{"compound": "Au3 Ga1 Pd6", "space_group": "No. 11", "system": "(3 1 -1)-oriented surface", "method": "DFT-r2SCAN", "remark": "on (31−1), S next to Pd, H to Au and Pd", "EFS(H2S dissociation, adjacent fragments, r²SCAN) [eV]": -1.52}